Computed values

| formula | space group | method | remark | result |
|---|---|---|---|---|
| CaLaCoNbO6 | Pc | Boltzmann equation in the hybrid HSE06 | without scattering by spins | ratio of largest to smallest principal lattice thermal conductivity at room temperature from the phonon Boltzmann equation at the HSE06 level 1.20; lattice contribution to the thermal conductivity at room temperature, minimized over direction (Boltzmann equation, HSE06 hybrid functional) 2.44 W/(m·K); average lattice thermal conductivity at room temperature (HSE06) 2.75 W/(m·K) |
| thiospinel magnesium thiochromite | - | Boltzmann equation in the hybrid HSE06 | without scattering by spins | ratio of largest to smallest principal lattice thermal conductivity at room temperature from the phonon Boltzmann equation at the HSE06 level 1.00; lattice contribution to the thermal conductivity at room temperature, minimized over direction (Boltzmann equation, HSE06 hybrid functional) 22.53 W/(m·K); direction-averaged lattice thermal conductivity κ_lat at room temperature from the HSE06 phonon BTE 22.53 W/(m·K); orientation-averaged phonon thermal conductivity at room temperature for a crystallite size of 50 nm, calculated with the HSE06 hybrid functional 7.2 W/(m·K) |
| Zr3Al3N | Fd-3m | Boltzmann equation in the hybrid HSE06 | without scattering by electrons; metallic, and in good metals electrons carry most of the heat; the lattice part leaves out scattering by electrons, so may be too high | ratio of largest to smallest principal lattice thermal conductivity at room temperature from the phonon Boltzmann equation at the HSE06 level 1.00; lattice contribution to the thermal conductivity at room temperature, minimized over direction (Boltzmann equation, HSE06 hybrid functional) 8.82 W/(m·K); direction-averaged lattice thermal conductivity κ_lat at room temperature from the HSE06 phonon BTE 8.82 W/(m·K); orientation-averaged phonon thermal conductivity at room temperature for a crystallite size of 20 nm, calculated with the HSE06 hybrid functional 2.88 W/(m·K) |
| perovskite KUO3 | - | Boltzmann equation in the hybrid HSE06 | without scattering by spins | ratio of largest to smallest principal lattice thermal conductivity at room temperature from the phonon Boltzmann equation at the HSE06 level 1.00; lattice contribution to the thermal conductivity at room temperature, minimized over direction (Boltzmann equation, HSE06 hybrid functional) 6.60 W/(m·K); average lattice thermal conductivity at room temperature (HSE06) 6.6 W/(m·K) |